{"compound": "rhombohedral IGZO", "space_group": "R3m, rhombohedral", "system": "In-site Ta (Ta_In), ordered model, q = +2, n_def = 1×10²⁰ cm⁻³, without phonon-carrier scattering", "method": "r2SCAN + T-matrix and Boltzmann transport", "remark": "this method missed its lab check on dopants that give free carriers; the defect's scattering is probably a little low; the real, disordered material conducts heat much less well", "average defect scattering rate of 1 THz phonons from the force-constant difference alone [ns⁻¹]": 0.23, "average defect scattering rate of 1.5 THz phonons from the force-constant difference alone [ns⁻¹]": 1.6}